Computed values

Task: estimate the r2SCAN result for La2CuAu in Amm2 (on the lattice of La2PtAu).
Answer: electronic density of states near the Fermi level (within about 0.2 eV) 0.739 states/eV per atom, mean magnitude of the group velocity on the Fermi surface 3.723 10⁵ m/s, free-carrier plasma energy averaged over all directions 3.680 eV and (ρλ)_avg over directions 17.88 10⁻¹⁶ Ω m²

Q: What does HSE06 give for tetragonal gallium phosphide in I4/m (at 1 GPa)?
A: The calculated electronic band gap is 0.00 eV.
Experiment gives GaP (phase not stated) at ambient pressure a band gap of 2.25 eV (298 K, from conductivity slope or optical absorption edge, not stated which).

Task: estimate the PBEsol result for trigonal MgPt3In2 in P-3m1.
Answer: volume 16.8 Å³/atom

Task: estimate the PBEsol result for orthorhombic Ta6MoRh in Cmmm (on the lattice of V6MoRh).
Answer: electron-phonon interaction constant lambda 0.239 and 300 K electron mean free path 16.32 nm

Q: What does r2SCAN give for hexagonal CaAuP in P63/mmc?
A: The frequency of the lowest Γ-point optical mode (negative values denote imaginary frequencies) is 57.22 1/cm.

Task: estimate the r2SCAN result for tetragonal V3Ta5 in P4/mmm.
Answer: resistivity ρ at 300 K 27.8 μΩ cm

Task: estimate the LDA result for trigonal Nb2TiSiC4 in P3m1 (+1.6% uniaxial strain along [11-20]).
Answer: electronic density of states near the Fermi level (within about 0.2 eV) 0.432 states/eV per atom

Q: What does PET-OMat-S (machine-learned potential) give for hexagonal La2Ni2GeSi in P-6m2?
A: The bulk modulus is 85 GPa.

Q: What does PBEsol give for tetragonal Sc3ZrSn2 in P-4m2?
A: The bulk modulus is 79 GPa.

Q: What does r2SCAN give for monoclinic Cs2H2SSe in Pm?
A: The density is 3.197 g/cm^3, the average nearest-neighbor distance is 2.034 angstrom, the lattice parameter a is 4.924 angstrom, the lattice parameter b is 5.529 angstrom, the c is 7.401 angstrom and the conventional unit cell angle β is 102.4 °.

Q: What does MACE-MPA-0 (machine-learned potential) give for tetragonal ZrMoNi2Ge4 in P4mm?
A: The bulk modulus is 131 GPa.

Task: estimate the HSE06 result for tetragonal CZTS in I-4.
Answer: calculated lowest direct bandgap 1.434 eV

Q: What does r2SCAN give for tetragonal yttrium oxytelluride in I4/mmm?
A: The density is 5.838 g/cm^3, the average nearest-neighbor distance is 2.481 angstrom, the lattice parameter a is 3.925 angstrom, the c is 12.46 angstrom and the average of the 4 shortest interatomic distances from the Y site is 2.241 angstrom.

Q: What does r2SCAN give for Cd3Hg2Te5 in Imm2?
A: The formation energy is -0.42 eV atom⁻¹.

Task: estimate the r2SCAN result for cubic Na6OSI2 in Fm-3m.
Answer: formation energy -1.44 eV atom⁻¹

Q: What does r²SCAN+D3(BJ) give for trigonal Sn4TiS4Se6 in P3m1 (at 4 GPa)?
A: The volume is 22.0 Å³/atom.

Q: What does HSE06 give for orthorhombic InAl4SbAs4 in Imm2?
A: The formation energy is -0.48 eV atom⁻¹.

Q: What does PBEsol give for orthorhombic In2Al2AsSb3 in Pmm2 (on the lattice of In2Ga2AsSb3)?
A: The frequency of the lowest Γ-point optical mode (negative values denote imaginary frequencies) is 39.28 1/cm.

Task: estimate the optB86b-vdW result for SnHf4O9 in C2.
Answer: formation energy -3.23 eV atom⁻¹

Task: estimate the r²SCAN+D3(BJ) result for Ba2V2Se2OF2 in I4/mmm (+1.5% uniaxial strain along [100]) (remark: not the ground state).
Answer: volume 19.2 Å³/atom

Q: What does r2SCAN give for Ba4NaCuO6 in C2/m (remark: doubtful)?
A: The hole effective mass mh* harmonically averaged over directions is 1.248 mₑ.

Q: What does r2SCAN give for tetragonal strontium diazenide in I4/mmm?
A: The volume is 15.2 Å³/atom.

Q: What does r2SCAN give for cubic VW in Fd-3m (on the lattice of TaW)?
A: The calculated electronic band gap is 0.00 eV.

Task: estimate the MACE-MPA-0 (machine-learned potential) result for tetragonal LaSc2O4I in P4/mmm.
Answer: frequency of the lowest Γ-point optical mode (negative values denote imaginary frequencies) -47.46 1/cm